* HfNbNO3 (P21), (100) face, film thickness 9.9 Å: PBEsol IP 7.03 eV